Calculated properties

Task: estimate the transition-state theory on rev-vdW-DF2//r2SCAN+rVV10 result for the reaction C7H8N* + H* → toluidine at a full inhibitor layer of p-toluidine (bound by toluidine + OH* → C7H8N* + H2O; 4.2 per nm²) on amorphous HfO<sub>2</sub> surface bearing 6.7 OH groups per nm² (1.19 nm² of surface per supercell) (remark: r2SCAN+rVV10 missed its lab check on layers' densities and losses; one patch of a glass that a learned potential made).
Answer: log10 of the site-normalised net rate (s⁻¹) at 150 °C, parallel reactions not considered 4.8, log10 of the site-normalised net rate (s⁻¹) at 250 °C, parallel reactions not considered 7.4, log10 of the site-normalised net rate (s⁻¹) at 350 °C, parallel reactions not considered 8.8 and log10 of the site-normalised net rate (s⁻¹) at 450 °C, parallel reactions not considered 9.4

Task: estimate the transition-state theory on optB88-vdW//r2SCAN+rVV10 result for the reaction Ru(C6H6)(chd) → C12H13Ru* + H* (by C-H scission; Ru(C6H6)(chd) = (benzene)(1,3-cyclohexadiene)ruthenium) at a full inhibitor layer of butanethiol (bound by BuSH → C4H9S* + ½ H2; 6.1 per nm²), less one molecule per cell, on clean copper (111) surface (1.48 nm² slab cell, gas phase at 10 Pa) (remark: not checked against measurements; assumes that the H is carried off; with estimated vibrations).
Answer: log10 of the site-normalised net rate (s⁻¹) at 150 °C, parallel reactions not considered -25.6, log10 of the site-normalised net rate (s⁻¹) at 250 °C, parallel reactions not considered -20.9 and log10 of the site-normalised net rate (s⁻¹) at 350 °C, parallel reactions not considered -17.6

Q: What does transition-state theory on rev-vdW-DF2//r2SCAN+rVV10 give for the reaction C6H15Si* + H2O → C6H16OSi + H* at a full inhibitor layer of butyl(dimethylamino)dimethylsilane (bound by SiMe2(nBu)(NMe2) + H* → SiC6H15* + C2H7N; 2.1 per nm²) on amorphous SiO<sub>2</sub> surface bearing 4.1 OH groups per nm² (1.45 nm² slab cell, gas phase at 10 Pa) (remark: r2SCAN+rVV10 missed its lab check on layers' densities and losses; a higher saddle may lie on the way; one patch of a glass that a learned potential made; the slab has a lower form)?
A: The log10 of the site-normalised net rate (s⁻¹) at 150 °C, parallel reactions not considered is -11.5, the log10 of the site-normalised net rate (s⁻¹) at 250 °C, parallel reactions not considered is -9.3, the log10 of the site-normalised net rate (s⁻¹) at 350 °C, parallel reactions not considered is -7.7 and the log10 of the site-normalised net rate (s⁻¹) at 450 °C, parallel reactions not considered is -6.6.

Task: estimate the transition-state theory on rev-vdW-DF2//r2SCAN+rVV10 result for the reaction Hf(MeCp)2Me2 → C14H19Hf* + H* (by C-H scission; Hf(MeCp)2Me2 = dimethylbis(methylcyclopentadienyl)hafnium) at a full inhibitor layer of bis(dimethylamino)dimethylsilane (bound by SiMe2(NMe2)2 → SiC4H12N* + C2H6N*; 1.3 per nm²) on clean tungsten (110) surface (1.48 nm² slab cell, gas phase at 10 Pa) (remark: not checked against measurements; assumes that the H is carried off; the inhibitors move aside, over an unknown barrier; with estimated vibrations).
Answer: log10 of the site-normalised net rate (s⁻¹) at 150 °C, parallel reactions not considered -12.2, log10 of the site-normalised net rate (s⁻¹) at 250 °C, parallel reactions not considered -10.5 and log10 of the site-normalised net rate (s⁻¹) at 350 °C, parallel reactions not considered -9.3

Q: What does transition-state theory on r2SCAN+rVV10 give for the reaction [C8H17S]* + Ru(EtCp)2 → EtCp* + [C8H17S]Ru(EtCp) (Ru(EtCp)2 = bis(ethylcyclopentadienyl)ruthenium) at a full inhibitor layer of 1-octanethiol (bound by OctSH → C8H17S* + ½ H2; 5.7 per nm²), less one molecule per cell, on clean ruthenium (0001) surface (1.57 nm² slab cell, gas phase at 10 Pa) (remark: not checked against measurements; a higher saddle may lie on the way; an inhibitor lifts off the surface, over an unknown barrier; from a constrained structure, not a true saddle; includes a rearrangement of the surface; the reference layer relaxed to a lower form; the top may be a constrained point on the way into the layer; with estimated vibrations)?
A: The log10 of the site-normalised net rate (s⁻¹) at 150 °C, parallel reactions not considered is -32.1, the log10 of the site-normalised net rate (s⁻¹) at 250 °C, parallel reactions not considered is -26.3 and the log10 of the site-normalised net rate (s⁻¹) at 350 °C, parallel reactions not considered is -22.3.

Task: estimate the transition-state theory on rev-vdW-DF2//r2SCAN+rVV10 result for the reaction [C6H5S]* + Mo(CO)6 → [C6H5S]Mo(CO)5* + CO at a full inhibitor layer of benzenethiol (bound by PhSH → C6H5S* + ½ H2; 2.8 per nm²), less one molecule per cell, on bare TiN(100) slab (1.78 nm² slab cell, gas phase at 10 Pa) (remark: not checked against measurements; its electronic state is in doubt; with estimated vibrations).
Answer: log10 of the site-normalised net rate (s⁻¹) at 150 °C, parallel reactions not considered -8.6, log10 of the site-normalised net rate (s⁻¹) at 250 °C, parallel reactions not considered -7.3 and log10 of the site-normalised net rate (s⁻¹) at 350 °C, parallel reactions not considered -6.4